Q: What does HSE06 + one-dimensional multiphonon theory give for As on N's site next to a vacancy of N in wurtzite GaN [P63mc] (net spin 1 μB at charge +2 and 0 μB at charge +1) (remark: one charge is never the lowest (negative U); other routes probably dominate; such values missed their lab check badly, and real capture can be far faster)?
A: The direct non-radiative multiphonon capture cross-section for electrons at 300 K, defect initially in charge state +2 is 4.6e-24 cm², the direct non-radiative multiphonon capture cross-section for electrons at 450 K, defect initially in charge state +2 is 3.7e-22 cm², the C$_n$ (300 K, direct multiphonon capture, defect charge q = +2 before capture) is 1.2e-16 cm³/s and the thermal activation energy of σ$_n$ near 300 K, electron capture at q = +2 is 0.26 eV.

Q: What does HSE06 + one-dimensional multiphonon theory give for a Mn-on-Ti substitution (Mn$_{Ti}$) in antiferrodistortive SrTiO$_3$ (total spin moment of 3 μB in the 0 charge state and 4 μB in the -1 charge state) (remark: the carrier changes its orbital on the way; depends on the cell's size; may include a distortion of the host itself; from an extrapolated curve; such values missed their lab check badly, and real capture can be far faster)?
A: The direct non-radiative multiphonon capture cross-section for electrons at 300 K, defect initially in charge state 0 is 3e-16 cm², the direct non-radiative multiphonon capture cross-section for electrons at 150 K, defect initially in charge state 0 is 4.7e-16 cm², the direct non-radiative multiphonon capture cross-section for electrons at 450 K, defect initially in charge state 0 is 2.2e-16 cm², the C$_n$ (300 K, direct multiphonon capture, defect charge q = 0 before capture) is 3.5e-09 cm³/s and the thermal activation energy of σ$_n$ near 300 K, electron capture at q = 0 is -0.02 eV.

Q: What does HISS + one-dimensional multiphonon theory with HSE06 coupling give for the C-vacancy pair (C$_{O}$–V$_{O}$) in quartz (SiO$_2$) [P3$_2$21] (total spin moment of 1 μB in the -1 charge state and 0 μB in the -2 charge state) (remark: the repulsion is overstated; such values missed their lab check badly, and real capture can be far faster)?
A: The direct non-radiative multiphonon capture cross-section for electrons at 300 K, defect initially in charge state -1 is 2e-18 cm².

Task: estimate the HISS + one-dimensional multiphonon theory with HSE06 coupling result for the In-vacancy pair (In$_{Zn}$–V$_{O}$) in wurtzite ZnO (total spin moment of 1 μB in the +2 charge state and 0 μB in the +1 charge state) (remark: one charge is never the lowest (negative U); the pair isn't bound at some charges; such values missed their lab check badly, and real capture can be far faster).
Answer: hole capture cross section by direct multiphonon emission at 300 K for the defect in charge state +1 9.4e-19 cm²

Q: What does r2SCAN + one-dimensional multiphonon theory with HSE06 coupling give for the Pt-Si pair (Pt$_{Si}$–Si$_{i}$) in diamond cubic Si (total spin moment of 1 μB in the +1 charge state and 0 μB in the 0 charge state) (remark: it has rearranged away from the named sites; one charge would lose its carrier to a band; depends on the cell's size; from an extrapolated curve; such values missed their lab check badly, and real capture can be far faster)?
A: The hole capture cross section by direct multiphonon emission at 300 K for the defect in charge state 0 is 4.9e-16 cm².

Q: What does HISS + one-dimensional multiphonon theory with HSE06 coupling give for a Tc-on-Ti substitution (Tc$_{Ti}$) in rutile (TiO$_2$) (total spin moment of 1 μB in the +2 charge state and 2 μB in the +1 charge state) (remark: depends on the cell's size; the host also self-traps holes; depends on where the coupling is taken; such values missed their lab check badly, and real capture can be far faster)?
A: The hole capture cross section by direct multiphonon emission at 300 K for the defect in charge state +1 is 6.6e-16 cm².

Q: What does DD-r2SCAN + one-dimensional multiphonon theory with HSE06 coupling give for a Cu-on-Si substitution (Cu$_{Si}$) in 3C-SiC (total spin moment of 2 μB in the -1 charge state and 1 μB in the -2 charge state) (remark: the spin is unsure; from an extrapolated curve; such values missed their lab check badly, and real capture can be far faster)?
A: The direct non-radiative multiphonon capture cross-section for electrons at 300 K, defect initially in charge state -1 is 9.3e-17 cm².

Q: What does r2SCAN + one-dimensional multiphonon theory with HSE06 coupling give for a Mo-on-Ga substitution (Mo$_{Ga}$) in beta-Ga$_2$O$_3$ [C2/m] (Ga site with 6 O ligands, mean bond length 2.00 Å, net spin moment 1 μB when the charge is +2 and 2 μB when it is +1) (remark: from an extrapolated curve; other routes probably dominate; depends on where the coupling is taken; such values missed their lab check badly, and real capture can be far faster)?
A: The direct non-radiative multiphonon capture cross-section for electrons at 300 K, defect initially in charge state +2 is 1.1e-15 cm².

Task: estimate the DD-r2SCAN + one-dimensional multiphonon theory with HSE06 coupling result for the Ge-H pair (Ge$_{Si}$–H$_{i}$) in β-Si$_3$N$_4$ (spin-polarized, total moment 1 μB at charge state -2 and 0 μB at charge state -3, not the lowest-energy structure but a metastable one at charge state -2) (remark: it has rearranged away from the named sites; one charge is never the lowest (negative U); the pair isn't bound at some charges; the repulsion is overstated; such values missed their lab check badly, and real capture can be far faster).
Answer: direct non-radiative multiphonon capture cross-section for electrons at 300 K, defect initially in charge state -2 2.8e-20 cm²

Q: What does DD-r2SCAN + one-dimensional multiphonon theory with HSE06 coupling give for S on As's site next to a vacancy of Ga in zinc-blende GaAs [F-43m] (net spin 2 μB at charge 0 and 1 μB at charge -1) (remark: the spin is unsure; from an extrapolated curve; near or past the s-wave limit, so it only shows fast capture; such values missed their lab check badly, and real capture can be far faster)?
A: The hole capture cross section by direct multiphonon emission at 300 K for the defect in charge state -1 is 1.6e-13 cm².

Task: estimate the HSE06 + one-dimensional multiphonon theory result for the In-H pair (In$_{Hf}$–H$_{i}$) in monoclinic HfO$_2$ [P2$_1$/c] (total spin moment of 0 μB in the 0 charge state and 1 μB in the -1 charge state) (remark: one charge is never the lowest (negative U); from an extrapolated curve; such values missed their lab check badly, and real capture can be far faster).
Answer: direct non-radiative multiphonon capture cross-section for electrons at 300 K, defect initially in charge state 0 1e-16 cm², direct non-radiative multiphonon capture cross-section for electrons at 150 K, defect initially in charge state 0 5e-18 cm², direct non-radiative multiphonon capture cross-section for electrons at 450 K, defect initially in charge state 0 4.1e-16 cm², C$_n$ (300 K, direct multiphonon capture, defect charge q = 0 before capture) 9.4e-10 cm³/s and thermal activation energy of σ$_n$ near 300 K, electron capture at q = 0 0.10 eV

Q: What does r2SCAN + one-dimensional multiphonon theory with HSE06 coupling give for a Sc-on-Hf substitution (Sc$_{Hf}$) in Hf1 O4 Zr1 [Pc] (total spin moment of 2 μB in the +1 charge state and 1 μB in the 0 charge state) (remark: the same atoms are lower as another defect; one charge would lose its carrier to a band; the host also self-traps holes; from an extrapolated curve; such values missed their lab check badly, and real capture can be far faster)?
A: The hole capture cross section by direct multiphonon emission at 300 K for the defect in charge state 0 is 1.3e-18 cm².

Q: What does r2SCAN + one-dimensional multiphonon theory with HSE06 coupling give for the Sn-F pair (Sn$_{Ga}$–F$_{i}$) in Ga1 In1 O4 Zn1 [P2/m] (ordered cations, spin moment of 1 μB in the +1 charge state and 0 μB in the 0 charge state) (remark: one charge would lose its carrier to a band; other routes probably dominate; such values missed their lab check badly, and real capture can be far faster)?
A: The direct non-radiative multiphonon capture cross-section for electrons at 300 K, defect initially in charge state +1 is 6.8e-16 cm².

Q: What does DD-r2SCAN + one-dimensional multiphonon theory with HSE06 coupling give for a Se-on-O substitution (Se$_{O}$) in monoclinic ZrO$_2$ [P2$_1$/c] (O site with 3 Zr ligands, mean bond length 2.09 Å, net spin moment 1 μB when the charge is +3 and 0 μB when it is +2) (remark: it has rearranged away from the named sites; one charge is never the lowest (negative U); the host also self-traps holes; the repulsion is overstated; depends on where the coupling is taken; such values missed their lab check badly, and real capture can be far faster)?
A: The hole capture cross section by direct multiphonon emission at 300 K for the defect in charge state +2 is 2.8e-21 cm².

Q: What does r2SCAN + one-dimensional multiphonon theory with HSE06 coupling give for Hf on Al's site in theta-Al2O3 [C2/m] (on the Al site with 6 O neighbours at a mean 1.93 Å, net spin 1 μB at charge 0 and 0 μB at charge -1) (remark: such values missed their lab check badly, and real capture can be far faster)?
A: The direct non-radiative multiphonon capture cross-section for electrons at 300 K, defect initially in charge state 0 is 2.8e-16 cm².

Q: What does DD-r2SCAN + one-dimensional multiphonon theory with HSE06 coupling give for a Si-on-La substitution (Si$_{La}$) in hexagonal La$_2$O$_3$ [P$\bar{3}$m1] (spin-polarized, total moment 1 μB at charge state 0 and 0 μB at charge state -1, not the lowest-energy structure but a metastable one at charge state 0) (remark: one charge is never the lowest (negative U); depends on where the coupling is taken; such values missed their lab check badly, and real capture can be far faster)?
A: The direct non-radiative multiphonon capture cross-section for electrons at 300 K, defect initially in charge state 0 is 2.2e-16 cm².